We ran r2SCAN molecular dynamics on the recoil ejection of Cu from the surface of pristine Cu(111) after an uptake of 9.1 O atoms nm⁻² (Cu given 7.825 eV along the outward surface normal, 6 Cu-Cu and 2 Cu-O bonds to the rest of the surface, Δz = 0.75 Å below the highest atom, 0.66 nm² cell, 0 K, single run) (remark: may be off, as the trajectory didn't conserve energy well) and found that its magnetisation integrated within the Cu's atomic spheres at t = 10.52 fs is 0.00 μB, its magnetisation integrated within the Cu's atomic spheres at t = 22.64 fs is 0.00 μB, its magnetisation integrated within the Cu's atomic spheres at t = 36.05 fs is 0.00 μB, its magnetisation integrated within the Cu's atomic spheres at t = 48.67 fs is 0.00 μB, its magnetisation integrated within the Cu's atomic spheres at t = 66.07 fs is 0.00 μB and its magnetisation integrated within the Cu's atomic spheres at t = 87.07 fs is 0.11 μB.